When interstitial Mg in amorphous BN with sp²-hybridized bonding (q = +2, E_F = E_g/2 above the VBM, average of the lowest-energy sites of all cells) is calculated with DD-PBE0 on r2SCAN geometries (remark: not checked against measurements; the glass is a bond-switching model; the glass settled further in some cells), the solution energy with a gas-phase Mg atom as reference is -1.95 eV.
When one N2 molecule in amorphous HfO2 (at one cell's lowest site, centred 1.96 Å from the nearest atom of the undisturbed glass, closest contact N to O 2.23 Å) is calculated with rev-vdW-DF2 on r2SCAN+rVV10 geometries (remark: not checked against measurements; a learned potential made the glass; for the intact gas, which may also react with the glass), the incorporation energy relative to the isolated gas species (negative if bound) is 1.77 eV.
When the point defect Cu(N) in WN (tungsten nitride) in Pm-3m is calculated with DFT-r2SCAN (remark: not checked against measurements), the E_sol(Cu) vs. bulk Cu and N2 is 3.40 eV.
We ran r2SCAN+rVV10 on r2SCAN geometries on an interstitial Ca in 42% H a-SiC:H (q = +2, E_F = E_g/2 above the VBM, average of the lowest-energy sites of all cells) (remark: not checked against measurements; the glass is a bond-switching model) and found that its solution energy with respect to elemental bulk Ca is 0.82 eV and its solution energy with a gas-phase Ca atom as reference is -1.42 eV.
When Al on N's site in Ta4N3 in I4/mmm (an ordered alloy, the lowest of the inequivalent sites, rich limits set by the pure elements or spontaneous vacancies, ignoring other compounds) is calculated with DFT-r2SCAN (remark: not checked against measurements), the heat of solution of bulk aluminum at the Ta-rich limit is 5.75 eV and the heat of solution of bulk aluminum at the N-rich limit is 6.12 eV.
We ran DFT-r2SCAN on Ni on Ta's site in TiTaN2 in I41/amd (an ordered alloy) (remark: not checked against measurements) and found that its solution energy of Ni relative to bulk Ni and bulk Ta is 1.56 eV.
We ran DFT-r2SCAN on O bound to a monovacancy in Au in Fm-3m (O coordinated by 3 Au, vacancy formation energy included, O from H2O releasing H2) (remark: not checked against measurements) and found that its energy of solution ΔE_sol (ZPE not included) is 3.72 eV and its zero-point-corrected energy of solution ΔE_sol is 3.47 eV.
When molybdenum interstitial in amorphous Zn2SiO4 (q = +1, E_F = E_g/2 above the VBM, average of the lowest-energy sites of all cells) is calculated with r2SCAN+rVV10 on r2SCAN geometries (remark: not checked against measurements; a learned potential made the glass; an electronic state is unsure), the solution energy with respect to elemental bulk Mo is 0.82 eV and the solution energy with a gas-phase Mo atom as reference is -5.17 eV.
We ran HSE06 on r2SCAN geometries on ruthenium interstitial in amorphous MgSiO3 (q = +1, E_F = E_g/2 above the VBM, average of the lowest-energy sites of all cells) (remark: not checked against measurements; a learned potential made the glass; the glass settled further in some cells) and found that its solution energy with a gas-phase Ru atom as reference is -2.47 eV.
When an interstitial Rh in organosilicate glass (SiCOH) with a methyl-to-Si ratio of 1 (net charge 0, mean of per-cell minimum-energy sites) is calculated with HSE06 on r2SCAN geometries (remark: not checked against measurements; the glass is a bond-switching model), the solution energy with a gas-phase Rh atom as reference is -1.55 eV.
We ran HSE06 on r2SCAN geometries on yttrium interstitial in amorphous Al2O3 (q = +3, E_F = E_g/2 above the VBM, average of the lowest-energy sites of all cells) (remark: not checked against measurements; a learned potential made the glass; the glass settled further in some cells) and found that its solution energy with a gas-phase Y atom as reference is -8.51 eV.
When one CO molecule in Si40C44H60 model of a-SiC:H at 42 at% H (min.-energy site, 1 cell, d(center–nearest atom) = 2.3 Å in pristine glass, min. contact d(C···H) = 2.46 Å) is calculated with PBE0-D3(BJ) on r2SCAN+rVV10 geometries (remark: not checked against measurements; the glass is a bond-switching model; for the intact gas, which may also react with the glass), the incorporation energy relative to the isolated gas species (negative if bound) is -0.09 eV.
When the point defect B(i) in TaC (tantalum carbide) in Fm-3m (most favorable position, B surrounded by 3 C and 1 Ta atoms, supplied by B2H6 decomposition with H2 evolution) is calculated with PBEsol on rescaled r2SCAN geometries (remark: not checked against measurements), the energy of solution ΔE_sol (ZPE not included) is 3.73 eV and the energy of dissolution (r2SCAN ZPVE included) is 3.43 eV.
We ran optB86b-vdW on r2SCAN geometries on the point defect Ru(Ti) in TiC (titanium carbide) in Fm-3m (remark: not checked against measurements) and found that its solution energy of Ru relative to bulk Ru and bulk Ti is 3.22 eV.
When an interstitial Na in 42% H a-SiC:H (q = +1, E_F = E_g/2 above the VBM, average of the lowest-energy sites of all cells) is calculated with r2SCAN+rVV10 on r2SCAN geometries (remark: not checked against measurements; the glass is a bond-switching model), the solution energy with respect to elemental bulk Na is -0.06 eV and the solution energy with a gas-phase Na atom as reference is -1.19 eV.
When interstitial O in NiAl in Pm-3m (most stable site with zero-point energy, O next to 2 Al and 4 Ni, O taken from O2 gas) is calculated with DFT-r2SCAN (remark: not checked against measurements), the zero-point-corrected energy of solution ΔE_sol is -0.52 eV.